First-principles data

Hf13Ge2N12 (R-3m, No. 166), (0001) surface plane; r2SCAN meta-GGA; surface energy: 1.07 J/m²
In2Ti2O7 (Fd-3m, No. 227), (100) surface plane; r2SCAN meta-GGA (remark: perhaps lowered by a distortion); surface energy: 1.07 J/m²